Simulation summary

PBE0-D3(BJ) on r2SCAN+rVV10 geometries predicts that the reaction Ge-S + H2 → Ge-H + H-S of one molecule with one Ge-S bond in amorphous GeS2 (at one 2.33 Å bond picked for a low transition state, with the attacked Ge bonded to 4 S, and the leaving S to 3 Ge at angles of 76° and 81° to the bond) (remark: a learned potential made the glass) has a calculated E_g (Γ point, unreacted cell without the molecule) of 3.29 eV, a calculated Γ-point electronic gap of the cell in the initial state (molecule in place, not yet reacted) of 3.27 eV and a calculated Γ-point band gap of the product supercell of 3.32 eV. r2SCAN+rVV10 predicts that the reaction La-O + CH3OH → La-OCH3 + H-O of one molecule with one La-O bond in a-LaAlO3 (one typical site: 2.64 Å bond, attacked La with 7 O neighbors, leaving O with 2 Al and 1 La neighbors, angles to the bond 92° and 113°) (remark: a learned potential made the glass) has a calculated E_g (Γ point, unreacted cell without the molecule) of 3.95 eV and a calculated Γ-point electronic gap of the cell in the initial state (molecule in place, not yet reacted) of 4.01 eV. PBE0-D3(BJ) on r2SCAN+rVV10 geometries gives the reaction Ge-Ge + H2S → Ge-SH + H-Ge of one molecule with one Ge-Ge bond in a-GeSe (d(Ge–Ge) = 2.6 Å for a single typical bond, attacked Ge: 3 Se, 1 Ge, leaving Ge: 2 Se, 1 Ge, at 94/103° to the bond) (remark: a learned potential made the glass) a calculated E_g (Γ point, unreacted cell without the molecule) of 1.92 eV and a calculated Γ-point electronic gap of the cell in the initial state (molecule in place, not yet reacted) of 1.99 eV. PBE0-D3(BJ) on r2SCAN+rVV10 geometries gives the reaction Ge-Se + H2S → Ge-SH + H-Se of one molecule with one Ge-Se bond in amorphous GeSe2 (at one 2.39 Å bond picked as typical, with the attacked Ge bonded to 4 Se, and the leaving Se to 1 Se and 1 Ge at an angle of 102° to the bond) (remark: a learned potential made the glass; the highest of 3 saddles) a calculated E_g(Γ) at the transition state of 2.25 eV.